DFT results

Ag1 Ga1 Se3 Zn1 in I-42d by hybrid DFT (HSE06) → theoretical minimum direct band gap 1.50 eV, bandgap calculated with spin–orbit coupling (SOC) 1.42 eV, density 5.44 g/cc, energy above the convex hull of competing phases 15 meV/atom
Nb1 Rh1 Si1(001) slab in Pnma by r²SCAN+rVV10 → γ_surf 3.23 J/m2
Ag1 Ga1 Mg2 S4 in Pmn21, neutral v_Ag, Ag-rich conditions by r²SCAN+rVV10 → E_f 1.80 eV
Co7Ir in Fm-3m by DFT (r2SCAN) → incompressibility 212 GPa